First-principles data

Crystal	Symmetry	Case	Functional	Result
TaW3Si8	C2/m	-	PET-MAD-S 1.6 (machine-learned potential)	volume 13.6 Å^3/atom
TiTaCu6	Pmm2	-	DFT-r2SCAN	longest Ti bond length in the first coordination shell 2.753 angstrom
MnSbS$_3$	C2/m	-	DFT (LDA)	computed direct gap E$_g$,dir 0.516 eV
PbTiBa$_2$O$_6$	Amm2	[100] axis strained uniaxially by -1.5%	DFT-PBEsol	elastic strain energy 1.831 meV atom⁻¹; σ$_{uniaxial}$ (tensile > 0) -2.699 GPa
Ga$_3$TiN$_4$	Pm-3m	-	SCAN	density of states within about 0.2 eV of the Fermi energy 0.282 states/eV per atom
V$_4$MgCdO$_8$	F-43m	-	SevenNet-l3i5 (machine-learned potential)	Voigt–Reuss–Hill shear modulus 14.70 GPa; VRH-averaged elastic modulus E 42.66 GPa; C$_{11}$ 146.5 GPa; C$_{12}$ 145.5 GPa; C$_{44}$ 46.69 GPa
Hf2ZrGeO8	Amm2	-	DFT-PBEsol	average electron effective mass 0.73 m0
MnB2VO6	R-3	+3.38% shear strain between [11-20] and [1-100]	vdW-DF-C09	net magnetic moment μ 0.60 μB per atom